Al11 Y1 in I41/amd, no. 141 by r2SCAN meta-GGA (remark: metallic, and in good metals electrons carry most of the heat) → K/G 3.61, longitudinal elastic wave velocity (v_l) 6.15 km/s, transverse sound velocity 2.77 km/s, average sound speed v_avg 3.12 km/s, Debye temperature T_D 357 K, κ_min 0.96 W/(m K)
B1 F5 In2 in Cm, no. 8 by r2SCAN+rVV10 → mean Bader charge on indium atoms 0.86 e, mean Bader charge on boron atoms 2.52 e, mean Bader charge on fluorine atoms -0.85 e